Calculated properties

We ran DFT (PBEsol) on trigonal LaAu$_{2}$AgGa$_{2}$ (space group P-3m1) and found that its average DOS within approximately ±0.2 eV of the Fermi level is 0.515 states/eV per atom. We ran BEEF-vdW on SrMg2Pd (space group Cmcm) (remark: doubtful: the k-mesh, or the interpolation on it, may be too coarse) and found that its average DOS within approximately ±0.2 eV of the Fermi level is 0.614 states/eV per atom. We ran OFR2 on tetragonal TaNbCo$_{4}$Mo$_{2}$ (space group P-4m2) (+1.5% (001) biaxial strain, out-of-plane dimension fixed) and found that its average DOS within approximately ±0.2 eV of the Fermi level is 1.391 states/eV per atom. We ran LDA (VWN) on Ni4CuSn (space group C2/m) and found that its average DOS within approximately ±0.2 eV of the Fermi level is 0.812 states/eV per atom. When CoNiInSb (space group Pmma) (-3% biaxial strain in the (100) plane) is calculated with DFT-LDA, the average DOS within approximately ±0.2 eV of the Fermi level is 0.620 states/eV per atom, the maximum atom-resolved spin moment is 0.000 Bohr magnetons, the energy relative to the unstrained structure is 12.61 meV atom⁻¹ and the half-trace of the in-plane stress tensor (compression negative) is -4.859 GPa. We ran r2SCAN meta-GGA on tetragonal Sc$_{4}$O$_{3}$ (space group I4/mmm) and found that its average DOS within approximately ±0.2 eV of the Fermi level is 0.639 states/eV per atom. When MnCo5Ga4 (space group P4/mmm) is calculated with WC, the average DOS within approximately ±0.2 eV of the Fermi level is 0.583 states/eV per atom, the DOS spin polarization near E$_{F}$ is 45.30 % and the maximum atom-resolved spin moment is 2.737 Bohr magnetons. We ran DFT (PBEsol) on monoclinic RhCo$_{6}$ (space group C2/m) (+1.5% equibiaxial strain in (001)) and found that its average DOS within approximately ±0.2 eV of the Fermi level is 1.250 states/eV per atom, its DOS spin polarization near E$_{F}$ is -55.78 %, its maximum atom-resolved spin moment is 1.703 Bohr magnetons, its energy relative to the unstrained structure is 6.298 meV atom⁻¹ and its half-trace of the in-plane stress tensor (compression negative) is 6.267 GPa. When monoclinic HgInSb (space group C2/m) is calculated with PBEsol+D3(BJ), the average DOS within approximately ±0.2 eV of the Fermi level is 0.359 states/eV per atom. When tetragonal CoNi$_{3}$ (space group I4/mmm) is calculated with DFT-LDA, the average DOS within approximately ±0.2 eV of the Fermi level is 1.228 states/eV per atom, the average v$_{F}$ is 2.646 10⁵ m/s, the DOS spin polarization near E$_{F}$ is -72.46 %, the Voigt–Reuss–Hill shear modulus is 126.7 GPa, the Hill-averaged Young's modulus is 326.8 GPa and the C11 is 361.7 GPa. When Ti2Nb3Co5 (space group P4/mmm) is calculated with DFT (PBEsol), the average DOS within approximately ±0.2 eV of the Fermi level is 0.880 states/eV per atom, the Voigt–Reuss–Hill shear modulus is 70.23 GPa, the Hill-averaged Young's modulus is 190.1 GPa, the C11 is 324.6 GPa, the C12 is 147.6 GPa and the C13 is 171.3 GPa. When cubic Pu$_{4}$SeS$_{3}$ (space group Pm-3m) (+1.6% equibiaxial strain in (001)) is calculated with SCAN+rVV10, the average DOS within approximately ±0.2 eV of the Fermi level is 3.361 states/eV per atom, the DOS spin polarization near E$_{F}$ is 94.15 % and the maximum atom-resolved spin moment is 5.559 Bohr magnetons. We ran r2SCAN meta-GGA on tetragonal Ta$_{4}$Mo$_{3}$ (space group I4/mmm) and found that its average DOS within approximately ±0.2 eV of the Fermi level is 0.841 states/eV per atom. When orthorhombic Mn$_{3}$Cu (space group Pmmn) (-0.75% uniaxial deformation along [001]) is calculated with r2SCAN meta-GGA (remark: doubtful), the average DOS within approximately ±0.2 eV of the Fermi level is 0.751 states/eV per atom, the DOS spin polarization near E$_{F}$ is -36.08 % and the maximum atom-resolved spin moment is 2.887 Bohr magnetons. We ran DFT (PBEsol) on trigonal Co$_{3}$AgCu$_{2}$ (space group P3m1) and found that its average DOS within approximately ±0.2 eV of the Fermi level is 0.739 states/eV per atom, its DOS spin polarization near E$_{F}$ is -56.54 % and its maximum atom-resolved spin moment is 1.639 Bohr magnetons. We ran r2SCAN+SOC on tetragonal TiNi$_{6}$Ga (space group P4/mmm) (+1.8% [100]/[001] shear strain) and found that its average DOS within approximately ±0.2 eV of the Fermi level is 0.765 states/eV per atom.